Computed values

With r2SCAN, we obtain for interstitial H near the SiO$_{2}$/Si$_{0.75}$Ge$_{0.25}$(001) interface, with Si$_{0.75}$Ge$_{0.25}$ strained to match Si (1.9 Å into the amorphous SiO2 from interface 2, bonded to 1 O at charge +1, bonded to 1 Si at charge -1, Fermi level at the VBM of Si0.75Ge0.25, against H2 molecules) (remark: one site in one model; not checked against measurements) a formation energy of the +1 charge state of 1.01 eV.
Calculations on interstitial O in a non-crystalline In-Ga-Zn mixed oxide (In:Ga:Zn = 2:3:1 by moles of metal) (site that forms a peroxide in charge state 0, with one O bonded to Ga at 1.97 Å and In at 2.33 and 2.58 Å and the other to In at 2.29 and 2.43 Å, E$_{F}$ at the CBM, referenced to ½O$_{2}$) with HISS (remark: a learned potential made the glass; not checked against measurements, and a related check on crystals missed; one site in one model) yield an energy required to form the defect in charge state 0 of 1.17 eV and an energy required to form the defect in charge state -2 of -2.27 eV.
With r2SCAN+rVV10//rev-vdW-DF2, we obtain for Al/Rh-terminated RhAl(110) with adsorbed AlFI$_{3}$ (remark: the same calculation in rev-vdW-DF2 missed its lab check; an adsorbate has partly split; some starts fell apart, so it may be short-lived) an E$_{form}$ using solid Al and HF, HI and H$_{2}$ gases as references of -8.35 eV.
Calculations on OH adsorbed on Rh(111) precovered with 11.9 O per nm² (1.01 nm² cell) with r2SCAN+rVV10//rev-vdW-DF2 (remark: the same calculation in rev-vdW-DF2 missed its lab check on clean surfaces; the slab's lower magnetic state isn't used) yield a ΔE$_{form}$ (ref. H$_{2}$O(g) and H$_{2}$(g)) of 0.67 eV and a change in adsorption energy relative to the clean surface (positive = weaker binding) of 0.86 eV.
With r2SCAN+rVV10//rev-vdW-DF2, we obtain for Mo(N(CH3)2)3 adsorbed on Si-terminated tetragonal MoSi2(112) precovered with 14.5 Si per nm² (1.65 nm² surface supercell) (remark: the same calculation in rev-vdW-DF2 missed its lab check on clean surfaces; the surface itself rearranges; an adsorbed state may be short-lived; the search may have missed a lower arrangement of the layer) an E$_{form}$ using solid Mo and CH$_{4}$, NH$_{3}$ and H$_{2}$ gases as references of 5.44 eV and a change in adsorption energy relative to the clean surface (positive = weaker binding) of 2.04 eV.
With optB88-vdW//rev-vdW-DF2, we obtain for TiCp2 adsorbed on N/Ti-terminated TiN(100) (remark: the same calculation in rev-vdW-DF2 missed its lab check) a formation energy relative to Ti(s), CH$_{4}$(g) and H$_{2}$(g) of 9.44 eV.
Calculations on CHCCH adsorbed on Si-terminated IrSi(011) (axes b < a < c) with optB88-vdW//rev-vdW-DF2 (remark: the same calculation in rev-vdW-DF2 missed its lab check) yield a ΔE$_{form}$ (ref. CH$_{4}$(g) and H$_{2}$(g)) of 4.26 eV.
With optB88-vdW//rev-vdW-DF2, we obtain for surface-bound Mo(CH$_{3}$C(CH$_{2}$)(CH$_{3}$)N) on molybdenum (321) (remark: the same calculation in rev-vdW-DF2 missed its lab check) an E$_{form}$ using solid Mo and CH$_{4}$, NH$_{3}$ and H$_{2}$ gases as references of 1.55 eV.
Calculations on an O vacancy near the interface of amorphous SiO2 on amorphous InGaZnO4 (6.3 Å into the amorphous InGaZnO4 from interface 2, at a site bonded to 2 In + 2 Zn, Fermi level at the VBM of amorphous InGaZnO4, against O2 molecules) with r2SCAN (remark: one site in one model; not converged with the cell's size; not checked against measurements) yield a formation energy of the 0 charge state of 3.93 eV.
With RPBE//rev-vdW-DF2, we obtain for AlH$_{2}$ on Al-terminated Al$_{3}$Ta(110) (remark: the same calculation in rev-vdW-DF2 missed its lab check) a ΔE$_{form}$ with Al(s) and H$_{2}$(g) as reference states of 0.06 eV.
Calculations on the Ru(CH$_{3}$C(CH)C(CH$_{2}$)CH$_{3}$)(CO)$_{3}$ surface species on the (10$\bar{1}$5) facet of Ru with optB88-vdW//rev-vdW-DF2 (remark: the same calculation in rev-vdW-DF2 missed its lab check) yield an E$_{form}$ using solid Ru and CH$_{4}$, H$_{2}$O and H$_{2}$ gases as references of 6.16 eV.
With HSE06 (relaxed in HSE06), we obtain for a substitutional fluorine impurity (F_O) in an amorphous oxide of In and Zn in the atomic ratio 5:1 (O site with d(O–Zn) = 1.90 Å and d(O–In) = 2.09, 2.22 Å in the defect-free cell, ε$_{F}$ at CBM, μ = ½E(F$_{2}$) and ½E(O$_{2}$)) (remark: a learned potential made the glass; not checked against measurements; one site in one model) an energy required to form the defect in charge state +1 of -1.99 eV.